* monoclinic HfO2, pair made of tungsten incorporated on the hafnium sublattice and an interstitial hydrogen atom (W_Hf–H_i), charge -1, spin 1, about C1 symmetry, nucleus: O with 2 Hf at 2.04 to 2.06 Å and 1 W at 2.18 Å, 2.18 Å from the atom with the most spin: PBEsol on HSE06 geometries (remark: the sign means little, as η is near 1) CQ(¹⁷O) 1.51 MHz
* corundum (Al2O3), silver incorporated on the aluminum sublattice (Ag_Al), charge 0, spin 1, about C3 symmetry, nucleus: O with 3 Al at 1.84 to 1.99 Å and 1 Ag at 2.13 Å, 2.13 Å from the atom with the most spin, mean of 3 alike: r2SCAN on HSE06 geometries CQ(¹⁷O) 2.60 MHz, N↑ − N↓ in the atom's Voronoi cell 0.181 electrons